| Compound | Symmetry | Theory | Computed VBM–CBM gap [eV] |
|---|---|---|---|
| monoclinic MnCoPt2Ni2 | P2/m, no. 10 | PBEsol+DMFT | 0.00 |